First-principles data

SnZnCu₂Te₃Se [Cm] by r²SCAN+SOC (remark: The undoped crystal's own electrons and holes change the coefficient by 10 μV/K or more up to 10²⁰ per cm³ at 300 K, up to 10²⁰ at 600 K and up to 10²⁰ at 900 K, and the second set's often at heavier doping and lower temperature too. Those values, of which some even have their sign reversed, hang on the overlap, and on giving electrons and holes the same relaxation time. r2SCAN can close a real gap. HSE06 gives these bands a gap of 0.27 eV) -> undoped σ/τ along the least conducting axis at 300 K 3.7 ×10¹⁸ per Ω m s, undoped σ/τ along the least conducting axis at 600 K 5.2 ×10¹⁸ per Ω m s, undoped σ/τ along the least conducting axis at 900 K 7.4 ×10¹⁸ per Ω m s
Ca₃P₂ [Ia-3], at a temperature of 300 K by r²SCAN+rVV10 -> median mean free path Λ of thermal energy carriers 54 nm, κ-weighted median phonon speed 2.7 km s⁻¹, median lifetime of the phonons responsible for heat conduction 19 ps